Calculated properties

melt-quenched amorphous InGaZnO4 (quench rate 270 K/ps), O atom (neighbours Ga at 1.87 Å (which has 4 O), Ga at 1.89 Å (4 O), Ga at 2.04 Å (4 O); 2.21 Å from the defect) at an O vacancy holding two H (charge 0; as two H on metals; the missing O was bonded to 2 In and 2 Ga; nearest metals Ga at 1.8 Å, In at 2.1 Å, Ga at 2.4 Å, In at 2.5 Å and In at 3.6 Å) by LAK on r2SCAN geometries (remark: such values missed their lab check; a learned potential made the glass) => oxygen-17 quadrupolar coupling C_Q 5.33 MHz, electric-field-gradient (EFG) asymmetry η 0.44